DFT results

1. zinc-blende GaP (F-43m), interstitial B, charge +1: DFT-r2SCAN on-site force constant of B (softest direction) 5.5 eV/Å², on-site force constant of B (intermediate direction) 18.7 eV/Å², on-site force constant of B (stiffest direction) 25.4 eV/Å²